formula & symmetry & system & functional & result \\
\hline
Na$_{3}$O$_{12}$V$_{5}$ & #230 & - & r²SCAN+U & maximum local magnetic moment 1.48 μB; saturation magnetisation μ_0M_s 0.20 T; energy of the lowest non-ferromagnetic order relative to the ferromagnetic state 4 meV per magnetic atom \\
LaScPd2Bi2 & R3m & temperature: 300, bands: hse06, doping: 20 & Boltzmann transport at a constant relaxation time (r²SCAN's bands fitted to HSE06's, with spin-orbit coupling) & Seebeck coefficient at 300 K and a hole concentration of 10²⁰ cm⁻³ in the constant relaxation time approximation 63 uV/K; hole m*$_{cond}$ at p = 10²⁰ cm⁻³ and 300 K 0.32 m_0; p-type N$_{v}$*K* at 300 K and a carrier density of 10²⁰ cm⁻³ 1.7; peak thermoelectric power factor (PF) for holes at 300 K with a constant relaxation time of 10 fs 4.6 μW/(cm K²); best-axis power factor S²σ at optimal hole doping at 300 K for a relaxation time of 10 fs 5.0 μW/(cm K²); peak σS² along the most favourable axis relative to σS² along the least favourable axis at equal p-type doping (300 K) 1.2 \\